We ran PET-MAD-S 1.6 (machine-learned potential) on hexagonal SrAgSi [#194] and found that its cell volume per atom is 25.1 Å3/atom.